PdPtAu14 (space group Amm2) by DFT-r2SCAN → mean Bader basin volume (Pd) 15.4 Å³, mean Bader basin volume (Pt) 17.6 Å³, mean Bader basin volume (Au) 17.3 Å³
Ca3V2Si3O12 (space group P-1) by r2SCAN+U → mean Bader basin volume (Ca) 11.1 Å³, mean Bader basin volume (V) 7.9 Å³, mean Bader basin volume (Si) 2.9 Å³, mean Bader basin volume (O) 13.5 Å³
Zr2Se2S (space group Immm) by DFT-r2SCAN → mean Bader basin volume (Zr) 13.8 Å³, mean Bader basin volume (Se) 28.9 Å³, mean Bader basin volume (S) 25.4 Å³
BaNiIrCu (space group R3m) by DFT-r2SCAN → mean Bader basin volume (Ba) 27.6 Å³, mean Bader basin volume (Ni) 15.1 Å³, mean Bader basin volume (Ir) 26.2 Å³, mean Bader basin volume (Cu) 15.0 Å³
BaAgTe2 (space group P4/nmm) by r2SCAN+rVV10 → mean Bader basin volume (Ag) 21.9 Å³, mean Bader basin volume (Ba) 27.3 Å³, mean Bader basin volume (Te) 37.7 Å³
V14WMo (space group Cmmm) by DFT-r2SCAN → mean Bader basin volume (V) 12.8 Å³, mean Bader basin volume (W) 20.6 Å³, mean Bader basin volume (Mo) 18.7 Å³
Rb2LiYAt6 (space group Fm-3m) by r2SCAN+rVV10 → mean Bader basin volume (Rb) 35.2 Å³, mean Bader basin volume (Li) 4.1 Å³, mean Bader basin volume (Y) 16.3 Å³, mean Bader basin volume (At) 59.4 Å³
Tb2Mo3Si4 (space group P21/c) by DFT-r2SCAN → mean Bader basin volume (Tb) 15.7 Å³, mean Bader basin volume (Mo) 16.7 Å³, mean Bader basin volume (Si) 17.5 Å³
Ba3ZnTa2O9 (space group P-3m1) by DFT-r2SCAN → mean Bader basin volume (Ba) 21.4 Å³, mean Bader basin volume (Zn) 8.8 Å³, mean Bader basin volume (Ta) 9.0 Å³, mean Bader basin volume (O) 12.8 Å³
SrNiZn2Ga (space group Imm2) by DFT-r2SCAN → mean Bader basin volume (Sr) 18.7 Å³, mean Bader basin volume (Ni) 18.0 Å³, mean Bader basin volume (Zn) 18.6 Å³, mean Bader basin volume (Ga) 20.9 Å³
Li6MgPb2 (space group P-3m1) by DFT-r2SCAN → mean Bader basin volume (Li) 4.1 Å³, mean Bader basin volume (Mg) 12.4 Å³, mean Bader basin volume (Pb) 65.9 Å³
LiGd4CuO8 (space group Cmmm) by DFT-r2SCAN → mean Bader basin volume (Li) 3.4 Å³, mean Bader basin volume (Gd) 14.2 Å³, mean Bader basin volume (Cu) 10.6 Å³, mean Bader basin volume (O) 13.3 Å³
FrLiAmO3 (space group Cmcm) by DFT-r2SCAN → mean Bader basin volume (Fr) 37.1 Å³, mean Bader basin volume (Li) 2.9 Å³, mean Bader basin volume (Am) 16.8 Å³, mean Bader basin volume (O) 16.4 Å³
Ca3LaIr (space group C2/m) by DFT-r2SCAN → mean Bader basin volume (Ca) 23.7 Å³, mean Bader basin volume (La) 49.0 Å³, mean Bader basin volume (Ir) 53.8 Å³
ordered Mg0.5Hg0.5Se (space group Pna21) by r2SCAN+rVV10 → mean Bader basin volume (Mg) 6.8 Å³, mean Bader basin volume (Hg) 26.8 Å³, mean Bader basin volume (Se) 38.1 Å³
C10H18Cl4CuN4 (space group P-1) by r2SCAN+rVV10 → mean Bader basin volume (N) 13.3 Å³, mean Bader basin volume (H) 5.6 Å³, mean Bader basin volume (Cu) 13.0 Å³, mean Bader basin volume (C) 9.4 Å³, mean Bader basin volume (Cl) 32.3 Å³
MgRuSi (space group Fmmm) by DFT-r2SCAN → mean Bader basin volume (Mg) 6.9 Å³, mean Bader basin volume (Ru) 25.9 Å³, mean Bader basin volume (Si) 17.4 Å³
MnNi9Ga2 (space group P4/mmm) by DFT-r2SCAN → mean Bader basin volume (Mn) 10.0 Å³, mean Bader basin volume (Ni) 11.3 Å³, mean Bader basin volume (Ga) 11.0 Å³
Sr2AuGa7 (space group P-4m2) by DFT-r2SCAN → mean Bader basin volume (Sr) 19.2 Å³, mean Bader basin volume (Au) 26.4 Å³, mean Bader basin volume (Ga) 20.7 Å³
KScGe2O6 (space group C2/c) by DFT-r2SCAN → mean Bader basin volume (K) 17.0 Å³, mean Bader basin volume (Sc) 8.5 Å³, mean Bader basin volume (Ge) 7.8 Å³, mean Bader basin volume (O) 15.1 Å³
La4GeTeS2 (space group P2/m) by r2SCAN+rVV10 → mean Bader basin volume (La) 23.6 Å³, mean Bader basin volume (Ge) 36.2 Å³, mean Bader basin volume (Te) 39.7 Å³, mean Bader basin volume (S) 29.9 Å³
Rb2HgAcF8 (space group P-1) by DFT-r2SCAN → mean Bader basin volume (Rb) 24.9 Å³, mean Bader basin volume (Hg) 16.8 Å³, mean Bader basin volume (Ac) 21.9 Å³, mean Bader basin volume (F) 15.8 Å³
EuCu2Si2 (space group I4/mmm) by DFT-r2SCAN → mean Bader basin volume (Eu) 17.8 Å³, mean Bader basin volume (Cu) 14.3 Å³, mean Bader basin volume (Si) 17.8 Å³
CaLaAu2 (space group P21/m) by DFT-r2SCAN → mean Bader basin volume (Ca) 14.8 Å³, mean Bader basin volume (La) 23.9 Å³, mean Bader basin volume (Au) 33.5 Å³
Hf2Nb2Ru (space group I4/mmm) by DFT-r2SCAN → mean Bader basin volume (Hf) 15.1 Å³, mean Bader basin volume (Nb) 19.2 Å³, mean Bader basin volume (Ru) 22.5 Å³
Mg2ZnSnF8 (space group Cmmm) by DFT-r2SCAN → mean Bader basin volume (Mg) 4.8 Å³, mean Bader basin volume (Zn) 8.7 Å³, mean Bader basin volume (Sn) 18.3 Å³, mean Bader basin volume (F) 14.8 Å³
Au5As (space group Amm2) by DFT-r2SCAN → mean Bader basin volume (Au) 18.0 Å³, mean Bader basin volume (As) 16.9 Å³
C10H10Br4Cl2N2O2U (space group P-1) by r2SCAN+rVV10 → mean Bader basin volume (N) 12.4 Å³, mean Bader basin volume (H) 5.3 Å³, mean Bader basin volume (U) 16.8 Å³, mean Bader basin volume (C) 10.3 Å³, mean Bader basin volume (O) 17.4 Å³, mean Bader basin volume (Br) 39.9 Å³
YCuAu4Ga2 (space group R-3m) by DFT-r2SCAN → mean Bader basin volume (Y) 15.3 Å³, mean Bader basin volume (Cu) 11.0 Å³, mean Bader basin volume (Au) 22.5 Å³, mean Bader basin volume (Ga) 14.1 Å³
TiCuBi (space group Pmma) by r2SCAN+rVV10 → mean Bader basin volume (Ti) 11.8 Å³, mean Bader basin volume (Cu) 15.5 Å³, mean Bader basin volume (Bi) 34.8 Å³
MgNiIr (space group Imma) by DFT-r2SCAN → mean Bader basin volume (Mg) 5.6 Å³, mean Bader basin volume (Ni) 14.0 Å³, mean Bader basin volume (Ir) 23.8 Å³
HfCr3Ge2 (space group P63/mmc) by DFT-r2SCAN → mean Bader basin volume (Hf) 15.3 Å³, mean Bader basin volume (Cr) 12.3 Å³, mean Bader basin volume (Ge) 20.1 Å³